formula & case & method & magnetisation integrated within the SiF2 group's atomic spheres at t = 8.44 fs [μB] & magnetisation integrated within the SiF2 group's atomic spheres at t = 17.39 fs [μB] & magnetisation integrated within the SiF2 group's atomic spheres at t = 30.89 fs [μB] & magnetisation integrated within the SiF2 group's atomic spheres at t = 50.39 fs [μB] & magnetisation integrated within the SiF2 group's atomic spheres at t = 80.39 fs [μB] & magnetisation integrated within the SiF2 group's atomic spheres at t = 113.39 fs [μB] \\
\hline
initially bare β-Si3N4(10-10), then modified (added HF: 6.8 per nm²) & recoil ejection of SiF2 from the surface, kick along the outward normal to the group SiF2 as a whole, which has 2 Si-N bonds to the surface and whose Si lies 2.26 Å below the highest atom, 1.32 nm² cell at 0 K, one trajectory after a recoil of 13.9 eV & r2SCAN molecular dynamics & 0.00 & 0.00 & 0.00 & 0.34 & 0.00 & 0.00 \\